transition-state theory on HSE06-D3(BJ)//r2SCAN+rVV10 with a CCSD(T) cluster correction gives the etch step (*O)3Si(NH2) + HF(g) → (*O)2SiF(NH2) + *OH (HF breaking the Si-O back bond) on α-cristobalite SiO2 cut along the (101) plane and hydroxylated to 4.9 Q³ Si–OH groups per nm² (1.63 nm² cell) (remark: r2SCAN+rVV10 missed its lab check on barriers; a higher saddle may lie on the way) a log10 of the reaction rate per free site in s⁻¹ from the gas phase at 1 Torr and 250 °C of -6.3, a log10 of the reaction rate per free site in s⁻¹ from the gas phase at 1 Torr and 600 °C of -2.9, a log₁₀ of the surface reaction rate constant k (s⁻¹) from the adsorbed state at 25 °C of -13.0, a log₁₀ of the surface reaction rate constant k (s⁻¹) from the adsorbed state at 250 °C of -2.0 and a log₁₀ of the surface reaction rate constant k (s⁻¹) from the adsorbed state at 600 °C of 3.9.
B3LYP-D4/C-PCM gives the first transition state in the aqueous cleavage of the B-O bond of B(OH)2-OSi(OH)3 (a cluster model of borosilicate glass) by H2SO4 (3 further explicit waters, etchant at 1 mol/L, its parts already together, associative path; at this point: B-O forms and 2 H transfers) a B–O distance to the leaving group of 1.381 Å, an imaginary-mode frequency νi (magnitude) of 231 cm⁻¹, an interatomic distance r(B-O) for the developing bond of 1.953 Å and an angle between the incoming and leaving groups at the reaction center of 103 degrees.
rev-vdW-DF2 gives detachment of CH2CCH2 from surface-bound Co(CH2CCH2), with both CH2CCH2 and Co staying adsorbed, on Co(0001) (remark: the program warned about an electronic state) a Co-C bond length in the transition state (breaking bond) of 2.80 Å, an imaginary frequency of the transition state (magnitude, rigid slab) of 47 cm⁻¹, a q_Bader(ads) at the TS of -0.53 e and a ZPVE correction to the forward barrier height of 0.00 eV.
HSE06 gives isolated H adatom on an unsupported MoSi2N4 monolayer (remark: depends on the cell's size; one charge is never the lowest in HSE06 (negative U); such values missed their lab check) an acceptor ionization energy (0/-) of 0.94 eV, an E_CBM - E(0/-) of 1.34 eV and a (0/-1) charge transition level relative to the vacuum level of -4.85 eV.